SiMe3Cl adsorbed on AlN(0001), with NH2 on three in four of the top Al atoms and NH3 on the rest, intact molecule, surface coverage 1.00 nm^-2 by r2SCAN+rVV10 (remark: not checked against measurements; the slab has an unscreened polarization field) → adsorption energy (negative if bound) -0.42 eV
[TaO(C<sub>4</sub>H<sub>5</sub>O<sub>4</sub>)(OH)<sub>2</sub>(H<sub>2</sub>O)<sub>2</sub>] in aqueous solution, distorted octahedral, singlet, ligand bound by 1 carboxyl O, protonated at carboxyl O; ligand, in any protonation state: succinate by B3LYP-D4/C-PCM with no outer waters → O-H bond length of the most positive H 0.971 Å, zero-point energy 456.0 kJ/mol, coordination number of Ta 6
H adatom on Mo(321) precovered with 7.2 C atoms per nm², surface cell area 1.11 nm² by rev-vdW-DF2 (remark: the surface itself rearranges) → shortest bond from adsorbate H to surface Mo 1.88 Å
Al2 Ba1 Si2 (Pnma, No. 62), r2SCAN-relaxed structure, b < a < c by r2SCAN + spin-orbit coupling (remark: its Fermi surface is small, so slight doping could change this greatly) → mean Fermi velocity 3.74 ×10⁵ m/s
gas-phase ligand exchange MoCp2Cl2 + AlH3 → MoHCp2Cl + AlH2Cl by PW6B95-D3(BJ)//ωB97X-D3(BJ) (remark: not checked against measurements) → activation enthalpy at 298 K (from separated reactants, singlet path) -6.4 kJ/mol
3-layer stack of WSi2N4 in AbBcBbA CaAbAaC AcCbCcA stacking, atomic planes listed from the bottom, A/B/C for anions and a/b/c for cations by HSE06-D3(BJ) on r2SCAN+rVV10 geometries (remark: not checked against measurements) → electrostatic potential step (vacuum above minus below) -129.5 mV, out-of-plane 2D polarization (positive upward) -1.147 pC/m
bare (110) face of tungsten, reaction OctSH → C8H17S* + H* (by S-H scission; OctSH = 1-octanethiol), 1.48 nm² supercell by RPBE//r2SCAN+rVV10 (remark: not checked against measurements) → reaction energy (from the separated reactants to the adsorbed products) -1.96 eV
formation of [Ta(C<sub>4</sub>H<sub>4</sub>O<sub>6</sub>)(OH)<sub>3</sub>(H<sub>2</sub>O)] from [TaO(OH)<sub>3</sub>(H<sub>2</sub>O)<sub>2</sub>] and C<sub>4</sub>H<sub>6</sub>O<sub>6</sub> in aqueous solution with release of 2 H<sub>2</sub>O, ligand, in any protonation state: L-tartrate by PBE0-D3(BJ)/SMD//B3LYP-D4 with 12 explicit outer waters (remark: not checked against measurements, and ωB97M-V/SMD's mean absolute error on binding constants is 1.8 log units) → log10 of the equilibrium constant at 25 °C 7.8
amorphous HfO<sub>2</sub> surface with an OH density of 6.7 nm⁻², MoO2Cl2 adsorbed on a full inhibitor layer of trimethoxy(propyl)silane (bound by Si(nPr)(OMe)3 + H* → SiC5H13O2* + CH4O; 2.5 per nm²), 1.19 nm² periodic slab, gas held at 10 Pa by transition-state theory on r2SCAN+rVV10 (remark: not checked against measurements; one patch of a glass that a learned potential made; with estimated vibrations) → log10 of the equilibrium fractional coverage by the intact molecule, ignoring reactions (400 °C) -10.4
bare (0001) face of ruthenium, reaction [CH2O3S]H* + RuO4 → [CH2O3S]ORuO2(OH)* at a full inhibitor layer of methanesulfonic acid (bound by MeSO3H → CH3SO3* + ½ H2; 5.7 per nm²), 1.57 nm² supercell by optB88-vdW//r2SCAN+rVV10 (remark: not checked against measurements) → transition-state energy (relative to the separated reactants) -0.20 eV, reaction energy (from the separated reactants to the adsorbed products) -1.72 eV
breaking of the Ge-O bond in a cluster model of SiGe oxide, GeF<sub>3</sub>-OSiH<sub>3</sub>, on reaction with H<sub>3</sub>PO<sub>4</sub> in the aqueous phase, 3 extra explicit H2O, [etchant] = 1 M, associative pathway by LC-ωPBE-D3(BJ)/SMD//B3LYP-D4 (remark: this method missed its lab check; the change with temperature is unreliable) → log10 of the Eyring rate per bond in s⁻¹ (80 °C, 1 mol/L of etchant) 5.1, log10 of the Eyring rate per bond in s⁻¹ (160 °C, 1 mol/L of etchant) 5.4
amorphous InGaZnO<sub>4</sub> quenched at 3 K/ps, In atom (with a share of the trapped electrons; neighbours O at 2.06, 2.12, 2.46 and 2.51 Å; nearest metal In at 2.96 Å; 1.78 Å from the defect) at an O vacancy (charge 0; the missing O was bonded to 2 In and 1 Zn; nearest metals In at 1.8 Å, In at 1.9 Å, Zn at 2.0 Å, Ga at 3.0 Å and Zn at 3.4 Å) by HSE06 on r2SCAN geometries (remark: such values missed their lab check, which had only other elements; a learned potential made the glass; the sign means little, as η is near 1) → quadrupole coupling C_Q of ¹¹⁵In 352 MHz, field-gradient asymmetry η 0.97
HF/a-Al<sub>2</sub>O<sub>3</sub> (coverage 2.7 nm⁻², clean starting surface), 1.11 nm² surface cell by r2SCAN+rVV10 (remark: a rebuilt layer, which a real surface needn't reach; one patch of a glass that a learned potential made) → mean Bader charge (added F bonded to 1 Al) -0.89 e, mean F-Al bond length (added F bonded to 1 Al) 1.660 Å
gas-phase dissociative electron attachment e⁻ + ZnEtCl → ZnCl⁻ + C2H5 by r2SCAN-D4//ωB97X-D3(BJ) (remark: not checked against measurements) → thermochemical threshold energy at 0 K 0.68 eV
reaction Al(dmap)(CH3)2* → Al(dmap)(CH3)* + CH3* on Al/Ni-terminated NiAl(110), dmap: 1-dimethylamino-2-propoxide by harmonic transition-state theory on optB88-vdW//rev-vdW-DF2 (remark: the same calculation in rev-vdW-DF2 missed its lab check on barriers) → log10 of the forward rate constant in s⁻¹ (200 °C) 6.9, log10 of the forward rate constant in s⁻¹ (300 °C) 7.7, log10 of the forward rate constant in s⁻¹ (400 °C) 8.3, log10 of the backward rate constant in s⁻¹ (300 °C, per site at unit coverages) 8.7, log10 of the reaction probability per collision from the gas (300 °C) 0.0
the aqueous cleavage of the Ti-N bond of Ti(OH)3-NHTi(OH)3 (a cluster model of the oxidised surface of a nitride of Ti) by HBr, 3 further explicit waters, etchant at 1 mol/L, its parts already together, a path on which the metal first binds the new group by ωB97M-V/C-PCM//B3LYP-D4 (remark: this method missed its lab check; the metal has fewer neighbors than in many solids, so may react far more easily than its film; the metal may hold too few waters; ωB97M-V's barriers on metals are below measured ones; forms with a further bridge, which can be much lower, were left out) → Gibbs energy barrier at 25 °C (largest rise from the reactants or any minimum reached first) 34.9 kJ/mol, log10 of the Eyring rate per bond in s⁻¹ (25 °C, 1 mol/L of preassociated etchant) 6.7